Formula; Symmetry; Case; Theory; Result
trigonal Pb3S2Te; P-3m1; -; GW (G0W0 from HSE06); computed min. direct gap 0.879 eV
Fe3SnSe2; P63/mmc; on the lattice of Fe3SnTe2; HSE06; "mean density of states in a window of roughly ±0.4 eV centred on E_F 0.205 states/eV per atom; spin polarization ratio near the Fermi energy -19.55 %; maximum local spin moment 3.268 μ_B"
YAuO2; P63/mmc; +3% uniaxial strain along [11-20]; PBEsol; "unit-cell parameter c 11.87 Å; crystallographic density D_x 8.043 g/cm^3; average nearest-neighbor distance ⟨d_NN⟩ 2.068 Å; shortest Y–X distance (X in the first shell) 2.258 Å; d_max from Y to its first coordination shell 2.287 Å; average transverse strain -0.735 %"
tetragonal Ag4PtSc5; P4/mmm; -; MS1; formation energy per atom -0.6 eV per atom
monoclinic CGeSi2; Cm; biaxial ε_∥ = +0.75%, (001) plane; LDA; mean density of states in a window of roughly ±0.4 eV centred on E_F 0.102 states/eV per atom
BeMnS2; I-42d; at 3 GPa; PBEsol; "directionally averaged hole effective mass (harmonic mean) 1.253 m₀; maximum local spin moment 3.838 μ_B; optical transition energy (median) 4.764 eV"
tetragonal Mo5Ta3; P4/mmm; -; EAM (force field); "elastic constant C44 102.2 GPa; Poisson's ratio (Hill) 0.317; longitudinal sound speed in the polycrystalline material 5.283 km/s; speed of sound (shear waves, polycrystal) 2.736 km/s; elastic Debye temperature θ_D 358.9 K"
CrMnPt6; P4/mmm; -; LDA; magnetic moment per atom 0.8 μ_B/atom
orthorhombic Al2B3In3P8; P222; biaxial ε_∥ = +2%, (010) plane; MS-B86bl; effective mass of electrons 0.31 m₀
tetragonal AuRuTi4; P4/mmm; +1.2% uniaxial deformation along [001]; r²SCAN; "reflectance at 589 nm 60.12 %; refractive index at 589 nm 3.900; extinction coefficient at 589 nm 3.887; refractive index at 193 nm 1.221; extinction coefficient at 193 nm 2.459"
Ga8P7As; Fmm2; -; HSE06; computed band gap E_g 2.2 eV
tetragonal Cr2N4NbW4Zr; I4mm; -; r²SCAN; mean density of states in a window of roughly ±0.4 eV centred on E_F 0.340 states/eV per atom
orthorhombic BaNiSn2; Cmcm; -; HSE06; elastic Debye temperature θ_D 244.2 K
monoclinic AgBi2Cu4Ni5; Cm; with the lattice vectors of Ni5AgCu4Sn2; PBEsol; mean density of states in a window of roughly ±0.4 eV centred on E_F 0.542 states/eV per atom
monoclinic Mo2N5W3; Cm; biaxial ε_∥ = -0.5%, (001) plane; r²SCAN; average volume per atom 10 Å^3/atom
tetragonal MoO6W; P4mm; -; PET-OMAD-S (machine-learned potential); average volume per atom 14 Å^3/atom